{"compound": "Pt2SSe", "space_group": "P-4m2", "system": "neutral S vacancy, 32-atom cell, from the pure elements", "method": "PBEsol", "formation energy [eV]": 3.79}
{"compound": "Hf4RhCu", "space_group": "P4/mmm", "system": "neutral vacant hafnium site (next to 4 Cu and 9 Hf), 24-atom simulation cell, with respect to the elemental phases", "method": "r2SCAN", "formation energy [eV]": 3.52}
{"compound": "In10Sn4Bi", "space_group": "I4/m", "system": "neutral vacant tin site, 30-atom simulation cell, with respect to the elemental phases", "method": "PBEsol", "remark": "doubtful", "formation energy [eV]": 0.09}
{"compound": "VIn2AlO6", "space_group": "R3", "system": "neutral vacant indium site (site 2 of 2), 40-atom simulation cell, with respect to the elemental phases", "method": "r2SCAN", "formation energy [eV]": 2.03}
{"compound": "Fe5CoPt2", "space_group": "I4/mmm", "system": "neutral Fe-on-Pt antisite, 32-atom cell, from the pure elements", "method": "r2SCAN", "remark": "doubtful: it includes the strain energy of another functional's geometry", "formation energy [eV]": 0.93}
{"compound": "hexagonal zinc indium sulfide", "space_group": "P63mc", "system": "neutral vacant indium site (4-fold site), 42-atom simulation cell, with respect to the elemental phases", "method": "vdW-DF-C09", "remark": "doubtful: it includes the strain energy of another functional's geometry", "formation energy [eV]": 3.77}
{"compound": "YIn2SnSe4", "space_group": "P2/m", "system": "neutral tin-on-indium antisite (site 1 of 2), 32-atom simulation cell, with respect to the elemental phases", "method": "PET-OMAD-S (machine-learned potential)", "formation energy [eV]": -0.10}
{"compound": "Ba2AuCu3As4", "space_group": "P-4m2", "system": "neutral As vacancy (site 2 of 3), 40-atom cell, from the pure elements", "method": "PBEsol", "formation energy [eV]": 1.07}